Simulation summary

compound; symmetry; method; formation energy [eV/atom]
Zr₁₀AlPb₆Sn; P3̄1m, no. 162; SevenNet-l3i5 (machine-learned potential); -0.35